Calculated properties

When a neutral In atom on Si's site in H-passivated Si(110) (lateral cell size 1.25 nm²) is calculated with HSE06-D3(BJ)//r²SCAN+rVV10 (remark: r2SCAN+rVV10 missed its lab check; its electronic state is in doubt), the segregation energy from the sixth atomic layer to the top atomic layer (negative if favourable) is 0.13 eV, the segregation energy from the sixth atomic layer to the second atomic layer (negative if favourable) is -0.12 eV, the segregation energy from the sixth atomic layer to the third atomic layer (negative if favourable) is -0.02 eV, the segregation energy from the sixth atomic layer to the fourth atomic layer (negative if favourable) is -0.02 eV and the segregation energy from the sixth atomic layer to the top atomic layer, with that site's H gone to the gas as ½ H2 (negative if favourable) is -0.67 eV. We ran scalar-relativistic r²SCAN on an isolated pair of neutral H and Mn atoms (lowest electronic state found, classical scattering by the repulsive part of the potential, H striking Mn at rest, by laboratory energy) (remark: not checked against measurements) and found that its cross-section for nuclear stopping at an energy of 102 eV is 2.76 eV Å², its cross-section for nuclear stopping at an energy of 306 eV is 3.82 eV Å², its cross-section for nuclear stopping at an energy of 1018 eV is 4.29 eV Å² and its cross-section for nuclear stopping at an energy of 3055 eV is 3.62 eV Å². We ran rev-vdW-DF2 on the Ti(CH3)Cl* → Ti(CH3)* + Cl* step on the Al-terminated γ-TiAl(110) slab (remark: this method puts whole depositions too far uphill) and found that its reaction energy at infinite separation of the adsorbed species is 0.91 eV. We ran r²SCAN ΔSCF on HSE06 geometries on a Si atom (bonded to 5 N at 1.81 to 1.92 Å; 3.1 Å into the amorphous Si3N4 from the interface at the N face (000-1) of GaN) in a stack of slab of GaN with Si3N4-covered polar faces (remark: atoms' shifts narrowly missed their lab check; one small model of the interface; the frozen core made Si's shifts 12% too large in test molecules) and found that its ΔBE(Si 2p) vs. the amorphous Si3N4 interior mean is 0.21 eV. We ran r2SCAN on an O atom (bonded to 2 In and 1 Ga; 3.15 Å from the defect) at an O vacancy (charge 0; the missing O was bonded to 2 In and 2 Ga; nearest metals Ga at 1.5 Å, In at 1.9 Å, In at 2.3 Å, Ga at 2.5 Å and Ga at 3.4 Å) in amorphous In-Ga mixed oxide with a molar In-to-Ga ratio of 1:2 (remark: not checked against measurements; a learned potential made the glass; with the core hole its sign may differ) and found that its initial-state chemical shift of the O 1s binding energy from its mean in the defect-free film is -0.25 eV and its initial-state oxygen 1s core-electron binding energy minus that of the same atom without the defect is 0.19 eV. When an O atom (of a hydroxyl; neighbours Zn at 2.21 Å (which has 4 O), In at 2.26 Å (6 O), In at 2.43 Å (6 O); H at 0.973 Å; 0.97 Å from the defect) at interstitial H (charge +1; as a hydroxyl; nearest metals Zn at 2.6 Å, In at 2.6 Å, In at 2.7 Å, Ga at 3.3 Å and Ga at 3.6 Å) in InGaZnO4 in a low-density amorphous state at 4.75 g/cm³ (1 eV broadening, energies calibrated against the measured ZnO peak) is calculated with r²SCAN with a full core hole (remark: such values missed their lab check; a learned potential made the glass; includes a lasting rearrangement of the glass), the rising-edge energy at 0.25 Mb in the O K-edge absorption spectrum is 533.23 eV, the centre of gravity of the oxygen K-edge X-ray absorption spectrum over 528–548 eV is 538.65 eV, the O K-edge NEXAFS peak position (1st of 2) is 535.6 eV and the absorption peak position E_peak at the O K edge (peak 2 of 2) is 544.0 eV. When the gas-phase dissociation VO(OMe)3 → V(OMe)3 + O is calculated with B2GP-PLYP-D3(BJ)//ωB97X-D3(BJ) (remark: not checked against measurements), the 0 K bond dissociation energy is 6.98 eV. We ran optB88-vdW//rev-vdW-DF2 on SiF2I(ads) → SiFI(ads) + F(ads) on Si-terminated IrSi(011) (axes b < a < c) (remark: the same calculation in rev-vdW-DF2 missed its lab check) and found that its forward activation barrier from the adsorbed reactant is 0.49 eV. When interstitial F in C [Fd-3m] (neutral, 1 unpaired electron, 1e20 defects/cm³) is calculated with PBEsol (partly with r²SCAN force constants) + T-matrix and Boltzmann transport (remark: the same calculation in r2SCAN missed its lab check; leaves out scattering by the defect's spin or reorientation; from a small supercell, whose images affect the defect strongly; rough, as an atom is too loosely held to be harmonic), the mode-averaged phonon-defect scattering rate at ν = 4 THz is 0.90 ns⁻¹, the mode-averaged phonon-defect scattering rate at ν = 6 THz is 5.4 ns⁻¹, the mode-averaged phonon-defect scattering rate at ν = 8 THz is 150 ns⁻¹, the mode-averaged phonon-defect scattering rate at ν = 12 THz is 17 ns⁻¹, the mode-averaged phonon-defect scattering rate at ν = 16 THz is 70 ns⁻¹ and the mode-averaged phonon-defect scattering rate at ν = 24 THz is 96 ns⁻¹. We ran harmonic transition-state theory on rev-vdW-DF2 on the surface reaction MoOCl3(ads) + AlH3(ads) → AlH3Cl(ads) + MoOCl2(ads) on Mo(110) (remark: this method missed its lab check on barriers; a bond is so stretched that an adsorbate may be little more than its pieces; only an estimate, as no saddle converged; further bonds break past the saddle) and found that its 300 °C reverse rate constant per site at unit coverages, log10(k/s⁻¹) is 6.1. When the gas-phase dissociative ionization e⁻ + GaCl2(OtBu) → GaCl(OtBu) + Cl⁺ + 2 e⁻ is calculated with ωB97M-V//ωB97X-D3(BJ) (remark: not checked against measurements), the thermochemical onset at 0 K is 17.18 eV. When a neutral Sn atom on Si's site in bare Si(001)-(2×1) surface, biaxial strain −3.0% (lateral cell area of 2.22 nm²) is calculated with RPBE//r²SCAN+rVV10 (remark: r2SCAN+rVV10 missed its lab check), the layer-9-to-top-layer segregation energy, negative values favour segregation is -1.28 eV, the segregation energy from the ninth to the second atomic layer, negative if favourable is -0.40 eV, the energy of the atom in the third layer between the dimer rows relative to the ninth layer is -0.34 eV, the segregation energy from the ninth to the third atomic layer (under a dimer row), negative if favourable is -0.25 eV, the E_seg, 9th → 4th layer, between dimer rows (negative if favorable) is -0.25 eV and the ΔE(9→4) under a dimer row, negative when favorable is 0.05 eV.